DFT results

amorphous HfO2 with 6.7 OH per nm², HfCl4 adsorbed on a full inhibitor layer of pivalic acid (bound by tBuCOOH + OH* → C5H9O2* + H2O; 3.3 per nm²), less one molecule per cell,, 1.19 nm² cell; transition-state theory on rev-vdW-DF2//r2SCAN+rVV10 (remark: not checked against measurements; one patch of a glass that a learned potential made; with estimated vibrations); kB T² d ln k_des/dT for molecular desorption at 250 °C 1.58 eV; base-10 logarithm of the rate constant for desorption of the intact molecule in s⁻¹ at 150 °C -0.6; base-10 logarithm of the rate constant for desorption of the intact molecule in s⁻¹ at 250 °C 3.0; base-10 logarithm of the rate constant for desorption of the intact molecule in s⁻¹ at 350 °C 5.4
methyl-functionalized amorphous SiO2 (model of SiOCH) with 2.8 Si-CH3/nm² and 1.4 OH/nm², dicobalt hexacarbonyl tert-butylacetylene adsorbed on a full inhibitor layer of (dimethylamino)trimethylsilane (bound by SiMe3(NMe2) + H* → SiC3H9* + C2H7N; 0.7 per nm²), 1.45 nm² cell; transition-state theory on r2SCAN+rVV10 (remark: not checked against measurements; one patch of a glass that a learned potential made; the slab may have a lower form; with estimated vibrations); kB T² d ln k_des/dT for molecular desorption at 250 °C 0.71 eV; log10 of the attempt frequency for molecular desorption in s⁻¹ at 250 °C 18.9; base-10 logarithm of the rate constant for desorption of the intact molecule in s⁻¹ at 150 °C 10.5; base-10 logarithm of the rate constant for desorption of the intact molecule in s⁻¹ at 250 °C 12.1
bare W(110), (cyclopentadienyl)tris(dimethylamido)hafnium adsorbed on a full inhibitor layer of aniline (bound by aniline → C6H6N* + ½ H2; 2.7 per nm²), less one molecule per cell,, 1.48 nm² cell; transition-state theory on r2SCAN+rVV10 (remark: not checked against measurements; its electronic state is in doubt; with estimated vibrations); kB T² d ln k_des/dT for molecular desorption at 250 °C 1.06 eV; log10 of the attempt frequency for molecular desorption in s⁻¹ at 250 °C 19.1; base-10 logarithm of the rate constant for desorption of the intact molecule in s⁻¹ at 150 °C 6.4; base-10 logarithm of the rate constant for desorption of the intact molecule in s⁻¹ at 250 °C 8.9; base-10 logarithm of the rate constant for desorption of the intact molecule in s⁻¹ at 350 °C 10.5
TiN(111) slab with F adatoms filling all the positions that would continue the N sublattice, MoO2Cl2 adsorbed, 0.93 nm² cell; transition-state theory on r2SCAN+rVV10 (remark: not checked against measurements; includes a rearrangement of the surface); kB T² d ln k_des/dT for molecular desorption at 250 °C 0.65 eV; log10 of the attempt frequency for molecular desorption in s⁻¹ at 250 °C 17.6; base-10 logarithm of the rate constant for desorption of the intact molecule in s⁻¹ at 150 °C 9.9; base-10 logarithm of the rate constant for desorption of the intact molecule in s⁻¹ at 250 °C 11.4; base-10 logarithm of the rate constant for desorption of the intact molecule in s⁻¹ at 350 °C 12.4; base-10 logarithm of the rate constant for desorption of the intact molecule in s⁻¹ at 450 °C 13.1